Calculated properties

We ran r2SCAN+rVV10 on the reaction Zn-O + HF → Zn-F + H-O of one molecule with one Zn-O bond in amorphous ZnSnO3 (at one 1.93 Å bond picked as typical, with the attacked Zn bonded to 4 O, and the leaving O to 3 Zn and 1 Sn at angles of 110°, 119° and 126° to the bond, in the product) (remark: a learned potential made the glass; other bonds change too; the molecule falls apart with no barrier; the attacked bond doesn't fully break) and found that its distance of the departing oxygen atom from the attacked zinc atom is 2.08 Å, its distance of the molecule's fluorine atom from the attacked zinc atom is 2.02 Å, its d(F_molecule–H_transferred) is 3.41 Å and its O···H distance (leaving atom to transferred atom) is 0.98 Å.
When the reaction Zn-O + H2 → Zn-H + H-O of one molecule with one Zn-O bond in amorphous InGaZnO4 (at one 2.06 Å bond picked as typical, with the attacked Zn bonded to 5 O, and the leaving O to 2 Zn and 2 In at angles of 84°, 115° and 138° to the bond, in the product) is calculated with r2SCAN+rVV10 (remark: a learned potential made the glass; other bonds change too; reducing the cations instead may be far more favourable), the distance of the departing oxygen atom from the attacked zinc atom is 2.81 Å, the Zn–H distance (attacked atom to the molecule's attacking atom) is 1.62 Å, the H···H distance (attacking atom of the molecule to transferred atom) is 1.28 Å and the O···H distance (leaving atom to transferred atom) is 1.00 Å.